Computed values

Zr2Fe3Ir (R-3m) by r2SCAN -> interband ε$_2$ at 0.5 eV 55, interband ε$_2$ at 0.75 eV 44, interband ε$_2$ at 1 eV 32, interband ε$_2$ at 1.25 eV 32, interband ε$_2$ at 1.5 eV 36, interband ε$_2$ at 2 eV 27
Ir$_3$Pt (P4/mmm) by r2SCAN -> interband ε$_2$ at 3 eV 16, interband ε$_2$ at 5 eV 5.9
SrPd$_4$SnAs$_2$ (P4/mmm) by r2SCAN -> interband ε$_2$ at 3 eV 8.3, interband ε$_2$ at 5 eV 5.8
Pt5As2 (C2/c) by r2SCAN -> interband ε$_2$ at 0.5 eV 62, interband ε$_2$ at 0.75 eV 42, interband ε$_2$ at 1 eV 43, interband ε$_2$ at 1.25 eV 36, interband ε$_2$ at 1.5 eV 29, interband ε$_2$ at 2 eV 23
ZrNi$_2$Ga$_5$ (I4/mmm) by r2SCAN -> interband ε$_2$ at 0.5 eV 36, interband ε$_2$ at 0.75 eV 36, interband ε$_2$ at 1 eV 34, interband ε$_2$ at 1.25 eV 26, interband ε$_2$ at 1.5 eV 27, interband ε$_2$ at 2 eV 26
Mg$_6$NiAg$_2$ (P-62m) by r2SCAN -> interband ε$_2$ at 0.5 eV 113, interband ε$_2$ at 0.75 eV 65, interband ε$_2$ at 1 eV 34, interband ε$_2$ at 1.25 eV 23, interband ε$_2$ at 1.5 eV 20, interband ε$_2$ at 2 eV 18
LaAuSn2 (P21/m) by r2SCAN -> interband ε$_2$ at 3 eV 18, interband ε$_2$ at 5 eV 7.1
MgIr2Ga (P4/mmm) by r2SCAN -> interband ε$_2$ at 3 eV 12, interband ε$_2$ at 5 eV 6.7